First-principles data

## FeC4O4 [Ibam, no. 72], on the lattice of RuC4O4
r²SCAN+rVV10 results
calculated E_gap: 1.98 eV

## Ga2AlBN4 [P-42m, no. 111], +1.5% biaxial strain in the (001) plane, other dimensions held
HSE06 results
calculated E_gap: 4.07 eV

## ZnSiN2 [P3m1]
LAK results
calculated E_gap: 1.47 eV

## AgBiSe [Pnma]
HSE06 results
calculated E_gap: 0.21 eV

## TiMo2Ru3 [P4/mmm, no. 123]
HSE06 results
calculated E_gap: 0.00 eV

## W4Si3Ge5 [Imm2]
HSE06 results
calculated E_gap: 0.00 eV

## HfTi2GeC4 [P3m1], on the lattice of HfTi2SiC4
r²SCAN50 results
calculated E_gap: 3.78 eV

## Zn2PBr [I-42d, no. 122], -1% uniaxial strain along [001]
HSE06 results
calculated E_gap: 2.85 eV

## YPt2Cu [I4/mmm, no. 139]
r²SCAN+SOC results
calculated E_gap: 0.00 eV

## Ti3Pt4 [I4/mmm, no. 139], +1.6% uniaxial strain along [100]
HSE06 results
calculated E_gap: 0.00 eV

## CsRb2InBr4 [P2/m, no. 10], +1.2% uniaxial strain along [010]
HSE06 results
calculated E_gap: 4.00 eV

## AlSbO4 [P2/c, no. 13]
HSE06 results
calculated E_gap: 4.12 eV